When the rupture of the Si–N linkage of Si(OH)$_2$F–NHSiH$_3$ (a molecular model of silicon nitride) on reaction with the F⁻ ion in water (3 additional explicit H₂O, etchant at 1 mol L⁻¹, associative reaction path) is calculated with PBE0-D3(BJ)/SMD//B3LYP-D4 (remark: this method missed its lab check; ωB97M-V's Si-N barriers are far below those from measured etch rates), the free energy of activation ΔG$_{act}$ (25 °C, max. rise from reactants or any prior minimum) is 52.7 kJ mol⁻¹ and the lg(k/s⁻¹) per bond from Eyring theory at 25 °C and c(etchant) = 1 mol/L is 3.6. We ran DD-PBE0 on HSE06 geometries on an interstitial boron atom in m-HfO$_2$ (charge -2, spin 1/2, about C1 symmetry, nucleus: O with 3 Hf at 2.02 to 2.13 Å, 2.68 Å from the atom with the most spin) (remark: this charge is never the stable one) and found that its ¹⁷O A$_{iso}$ is -13.0 MHz, its ¹⁷O axial hyperfine parameter b with A∥ = a + 2b is -4.57 MHz, its ¹⁷O quadrupolar coupling constant C$_Q$ is 0.97 MHz and its Voronoi spin population of the atom is 0.033 electrons. We ran ωB97M-V/SMD//B3LYP-D4 on the first intermediate in the aqueous cleavage of the Si-N bond of Si(OH)2F-NHSiH3 (a cluster model of silicon nitride) by H3PO4 (3 further explicit waters, etchant at 1 mol/L, associative path; at this point: adduct) and found that its bond order (Wiberg) of the Si–N linkage to the departing fragment is 0.73, its IAO-derived charge of the silicon center is 1.88 e and its IAO charge on the leaving N is -1.18 e. We ran r²SCAN+rVV10 on a pseudomorphic Rh overlayer on Fe(100) (2 monolayers) and found that its surface work function is 4.80 eV, its d$_{min}$(first layer–Fe_sub) is 2.56 angstrom, its mean Bader charge per first-layer atom is -0.32 e, its absolute value of the Hirshfeld-projected spin moment per atom, top layer is 1.45 μ_B and its d-band centre of the outermost atomic layer, referenced to the Fermi energy is -1.73 eV. We ran r²SCAN+rVV10 on the ligand transfer O* + SO2Cl2 → O-SO2Cl* + Cl*, which hands Cl to a top Zr atom (originally bonded to 6 O) on bare monoclinic ZrO2(-111) (1.33 nm² cell) and found that its difference in zero-point energy between the transition state and the adsorbed state (TS minus adsorbed) is -0.02 eV, its ZPVE correction to the saddle-point energy relative to isolated reactants is 0.01 eV, its zero-point energy contribution to the adsorption energy prior to reaction is 0.03 eV and its ZPVE correction to ΔE$_{rxn}$ (product relative to separated reactants) is 0.06 eV. When Fe on Al's site in alpha-Al2O3 [R-3c] (charge +2, 3 unpaired electrons, no free-carrier scattering, 1e20 defects/cm³) is calculated with PBEsol (partly with r²SCAN force constants) + T-matrix and Boltzmann transport (remark: the same calculation in r2SCAN missed its lab check on dopants that give free carriers; the defect's scattering is probably a little low; leaves out scattering by the defect's spin or reorientation), the mode-averaged phonon-defect scattering rate at 2 THz with only the interatomic force constants (IFCs) perturbed is 0.33 ns⁻¹, the mode-averaged phonon-defect scattering rate at 3 THz with only the interatomic force constants (IFCs) perturbed is 1.7 ns⁻¹, the mode-averaged phonon-defect scattering rate at 4 THz with only the interatomic force constants (IFCs) perturbed is 6.1 ns⁻¹, the mode-averaged phonon-defect scattering rate at 6 THz with only the interatomic force constants (IFCs) perturbed is 64 ns⁻¹, the mode-averaged phonon-defect scattering rate at 8 THz with only the interatomic force constants (IFCs) perturbed is 91 ns⁻¹ and the mode-averaged phonon-defect scattering rate at 12 THz with only the interatomic force constants (IFCs) perturbed is 130 ns⁻¹. We ran r²SCAN-D4//ωB97X-D3(BJ) on gaseous tBu (name: tert-butyl radical) (remark: this method's mean absolute error is over its lab check's limit; the ion is at best metastable) and found that its adiabatic electron affinity EA_ad is -0.23 eV. When a lone Li atom on free-standing graphene with a V3 trivacancy (at the transition state for crossing the sheet) is calculated with r²SCAN+rVV10, the distance from the sheet's mid-plane is 0.00 angstrom, the net atomic charge of Li from Bader analysis is 0.87 e, the shortest Li–C interatomic distance is 1.87 angstrom and the energy required to deform the sheet is 0.38 eV. We ran r²SCAN on r²SCAN+rVV10 geometries on a surface N atom (bonded to 4 Ga; 0.9 Å below the surface's top heavy atom; one of 6 alike) of pristine GaN(10$\bar{1}$0) and found that its ground-state partial charge on N from Bader analysis is -1.58 e and its final-state partial charge on N from Bader analysis, including the charge of the core hole is -1.33 e. When Mo(CH3C(CH2)(CH3)N)((CH3)3CN)(N(CH3)2)2 adsorbed on Si-terminated hexagonal MoSi2(10-11) is calculated with r²SCAN+rVV10//rev-vdW-DF2 (remark: the same calculation in rev-vdW-DF2 missed its lab check; some starts fell apart, so it may be short-lived), the energy of formation from Mo(s), CH$_4$(g), NH$_3$(g) and H$_2$(g) is 8.96 eV. When an O atom (neighbours Ga at 1.84 Å (which has 4 O), Ga at 1.84 Å (4 O), In at 2.20 Å (6 O)) in a-In–Ga–Zn–O with cation ratio In:Ga:Zn = 4:2:3 (defect-free quenched configuration #3, spectral broadening 1 eV, measured ZnO peak used as the energy calibration standard) is calculated with r²SCAN with half a core hole (remark: not checked against measurements; a learned potential made the glass), the X-ray absorption cross-section σ at O K-edge peak 1 of 3 is 1.18 Mb, the absolute height of the 2nd of 3 peaks in the oxygen K-edge absorption spectrum is 1.28 Mb and the O K-edge XANES intensity at the top of peak 3 of 3 (as a cross section) is 0.41 Mb. We ran rev-vdW-DF2 on surface decomposition of Si$_3$H$_8$* to SiH$_3$SiH$_2$SiH$_2$* + H* on the Si termination of tetragonal-phase WSi$_2$(112) (remark: not checked against measurements) and found that its reaction energy at infinite separation of the adsorbed species is -1.26 eV. When gaseous Mo(C5H5)(CO)3H (from the crystal with space group P21/c, 4 formula units per primitive cell) is calculated with rev-vdW-DF2, the permanent dipole moment is 4.64 D, the harmonic wavenumber of the lowest-frequency vibrational mode is 26 cm^-1 and the average Mo–C bond length is 2.218 angstrom. When cleavage of free TeH(CF$_3$)⁺ into TeH and CF$_3$ with the charge remaining on TeH is calculated with ωB97M-V//ωB97X-D3(BJ) (remark: not checked against measurements), the dissociation energy at 0 K is 2.03 eV. We ran r²SCAN on an O atom (bonded to 2 In and 2 Zn at 1.93 to 2.39 Å) in a-InZnO (In:Zn = 2:1) (sample 1, generated by quenching, no defect introduced) (remark: such values missed their lab check; a learned potential made the glass) and found that its nuclear quadrupole coupling constant C_Q of ¹⁷O is 1.17 MHz and its electric-field-gradient (EFG) asymmetry η is 0.42. We ran LAK on r²SCAN geometries on an O atom (bonded to 2 Ga and 1 Zn; 2.74 Å from the defect) at interstitial H (charge -1; as H on metal; nearest metals Zn at 1.6 Å, Zn at 1.8 Å, Zn at 2.8 Å, Zn at 3.2 Å and Ga at 3.3 Å) in amorphous Ga-Zn oxide (Ga:Zn = 1:2) (remark: such values missed their lab check; a learned potential made the glass; usually not the lowest form at this charge; includes a lasting rearrangement of the glass) and found that its nuclear quadrupole coupling constant C_Q of ¹⁷O is 4.52 MHz. When the A step (close-packed, with a square microfacet) on the (111) surface of Rh [Fm-3m] (unreconstructed, one layer high, from the vicinal (335) surface with terraces 8.5 Å wide) is calculated with RPBE on rescaled PBEsol geometries (remark: the same calculation in r2SCAN+rVV10 missed its lab check), the ledge formation energy per edge repeat unit is 444 meV and the step energy per unit length is 163.4 meV/Å. We ran rev-vdW-DF2 on CCCHCHO* → CCCHCO* + H* on Cu(111) (remark: this method missed its lab check) and found that its E$_a$ from the adsorbed reactant is 1.12 eV. We ran HSE06 on r²SCAN geometries on an In atom (neighbours O at 2.13, 2.13, 2.16, 2.17 and 2.21 Å; nearest metal Zn at 2.95 Å; 6.56 Å from the defect) at an O vacancy holding one H (charge 0; as H on metal; the missing O was bonded to 1 In and 2 Zn; nearest metals Zn at 1.8 Å, Zn at 2.2 Å, Zn at 2.8 Å, In at 3.0 Å and Zn at 3.3 Å) in a-In–Ga–Zn–O with cation ratio In:Ga:Zn = 1:1:2 (remark: not checked against measurements; a learned potential made the glass; it may ionize in a larger cell; this method's Ga and In couplings were 30 to 70% too small in two measured radicals; the isotropic part lacks core polarization; this form is never the stable one in HSE06) and found that its isotropic hyperfine constant A$_{iso}$ of ¹¹⁵In is 130 MHz, its principal hyperfine parameter A$_{ii}$ of ¹¹⁵In (smallest in magnitude) is 129 MHz, its second-strongest principal hyperfine coupling to the indium-115 nucleus is 130 MHz and its ¹¹⁵In A-tensor principal value (largest by absolute value) is 132 MHz. We ran LAK on r²SCAN geometries on an In atom (neighbours O at 2.10, 2.13, 2.23 and 2.33 Å; nearest metal Ga at 2.91 Å; 1.97 Å from the defect) with the most spin in its sphere at an O vacancy (charge +1; the missing O was bonded to 2 In and 1 Ga; nearest metals Ga at 1.9 Å, In at 2.0 Å, In at 2.5 Å, Ga at 3.3 Å and In at 3.7 Å) in low-density a-InGaZnO$_4$ model with ρ = 4.75 g·cm⁻³ (remark: not checked against measurements; a learned potential made the glass; the isotropic part lacks core polarization; this form is never the stable one in HSE06) and found that its isotropic hyperfine constant A$_{iso}$ of ¹¹⁵In is 2359 MHz, its principal hyperfine parameter A$_{ii}$ of ¹¹⁵In (smallest in magnitude) is 2285 MHz, its second-strongest principal hyperfine coupling to the indium-115 nucleus is 2290 MHz and its ¹¹⁵In A-tensor principal value (largest by absolute value) is 2501 MHz. When CH$_2$C* → CH$_2$* + C* on Al/Co-terminated CoAl(110) is calculated with harmonic transition-state theory on RPBE//rev-vdW-DF2 (remark: a lower minimum than the products' lies just after the saddle), the 300 °C reverse rate constant per site at unit coverages, log10(k/s⁻¹) is 1.3. When surface-bound Mo(HF)(NH)F$_5$ on (001)-oriented, Mo/N-terminated beta-phase Mo$_2$N is calculated with rev-vdW-DF2 (remark: a bond is so stretched that an adsorbate may be little more than its pieces; some starts fell apart, so it may be short-lived), the shortest adsorbate-to-substrate F–Mo bond distance is 2.05 angstrom, the shortest adsorbate-to-substrate N–Mo bond distance is 2.04 angstrom, the maximum Mo-F bond length within the adsorbate is 2.16 angstrom and the Mo-N bond length of the adsorbed species is 1.89 angstrom. When a complex of an interstitial hydrogen atom and oxygen substituting for fluorine in fluorite CaF$_2$ (charge 0, atom: O with 1 H at 0.97 Å, 4 Ca at 2.40 Å and 6 F at 2.69 to 2.82 Å, part of the defect) is calculated with r²SCAN, the ground-state q$_{Bader}$(O) is -1.35 e. When SiF adlayer/HfSi(210) (Si-terminated, b < c < a) (cell cross-section 1.07 nm^2) is calculated with optB88-vdW//rev-vdW-DF2 (remark: not checked against measurements; lies above a mixture of thinner and denser layers in rev-vdW-DF2), the Ē_f per adsorbate (θ = 1.9 nm⁻², zero of energy: HF(g), SiH$_4$(g), H$_2$(g)) is -1.44 eV and the Ē_f per adsorbate (θ = 5.6 nm⁻², zero of energy: HF(g), SiH$_4$(g), H$_2$(g)) is -1.40 eV. When single Re atom on freestanding monolayer h-BN with one N vacancy (at the transition state for crossing the sheet) is calculated with r²SCAN+rVV10, the z coordinate relative to the sheet's mid-plane is 0.87 angstrom, the net atomic charge of Re from Bader analysis is 0.34 e, the Hirshfeld atomic spin moment, Re is 1.09 μ_B, the total magnetization is 2 μ_B, the shortest Re–B interatomic distance is 1.93 angstrom and the shortest Re–N interatomic distance is 1.94 angstrom. We ran r²SCAN+rVV10 on an R-type MoSe$_2$ homobilayer switching from AbA BcB to AbA CaC stacking by interlayer sliding (in-plane lattice strained -2% along both axes, site letters run upward, cations lowercase and anions uppercase) (remark: not checked against measurements) and found that its peak interlayer shear stress τ$_{max}$ is 407 MPa, its 2D elastic tensor component C$_{11}$ of one layer is 139.7 N/m and its 2D elastic tensor component C$_{12}$ of one layer is 30.8 N/m. We ran r²SCAN+rVV10 on W(Hf) substitutional point defect at the 180° domain wall with (010) wall plane in FE orthorhombic Pca2_1 HfO$_2$ (wall without tetragonal-mode reversal or polar-layer shift, one q = +2 defect per 53 Å² of wall, located at (0, 0, 0) in the non-polar parent cell) and found that its d$_{min}$(W) at the lowest-energy domain-wall site is 1.83 angstrom, its Q$_B$(W), lowest-energy site at the wall is 3.17 e, its minimum W bond length in the lower-energy domain is 1.82 angstrom and its Bader charge on W in the energetically favoured domain is 3.15 e. When helium interstitial at the I$_2$ intrinsic stacking fault on the (0001) plane in AlN [P6$_3$mc] (defect charge of 0) is calculated with r²SCAN, the Bader charge of He at the lowest-energy site in the fault is -0.12 e, the shortest interatomic distance from He at its lowest-energy position in the fault is 1.922 angstrom, the Bader charge of He far from the fault is -0.11 e, the distance between He and its closest neighboring atom, far from the fault is 1.992 angstrom and the V$_{rel}$ (far from the fault) is 3.1 Å3. We ran PBE0-D3(BJ) on r²SCAN+rVV10 geometries on the reaction Si-CH3 + HF → Si-F + CH4 of one molecule with one Si-CH3 bond in a-SiCN:H with 39 at.% H (modeled as Si$_{36}$N$_{22}$C$_{28}$H$_{54}$) (attack at the Si of one SiN2C2 unit, 1.86 Å bond picked for low saddle-point energy, leaving C attached to 3 H and 1 Si at 110°, 111° and 112° to this bond) (remark: the glass is a bond-switching model) and found that its theoretical Γ-point band gap of the cell before the molecule is introduced is 5.39 eV, its theoretical E$_g$(Γ) of the cell in the reactant complex is 5.43 eV, its theoretical supercell bandgap at the Γ point in the transition state is 5.41 eV and its theoretical product-state energy gap of the cell at the Gamma point is 5.48 eV. When the gas-phase reaction GeF4(NH3) → GeF4 + NH3 is calculated with r²SCAN-D4//PBE0-D3(BJ) (remark: not checked against measurements), the reaction enthalpy for bond cleavage at 298 K is 75.7 kJ mol⁻¹. We ran transition-state theory on ωB97M-V//r²SCAN+rVV10 on the reaction NH2* + benzotriazole → C6H4N3* + NH3 on a-Si$_3$N$_4$ slab terminated by NH$_2$ (4.3 nm⁻²) and NH (4.3 nm⁻²) (1.16 nm² surface unit cell, gas-phase pressure of 10 Pa) (remark: r2SCAN+rVV10 missed its lab check on sticking probabilities; its edge-sharing tetrahedra may be unusually reactive; one patch of a glass that a learned potential made; the saddle may be that of another motion; the slab has a lower form) and found that its Arrhenius E$_a$ of the reaction from the adsorbed state at 250 °C is 1.22 eV, its log10 k$_{fwd}$ (k$_{fwd}$ in s⁻¹, adsorbed reactant) at 250 °C is 1.1, its log10(k$_{rev}$/s⁻¹) at 250 °C is 4.4 and its log10 of the reaction probability per surface collision at 250 °C is -6.1. We ran rev-vdW-DF2 on the reaction SiBr2I* → SiBrI* + Br* on Si-terminated Mo5Si3(110) (remark: not checked against measurements) and found that its reaction energy at infinite separation of the adsorbed species is -0.87 eV.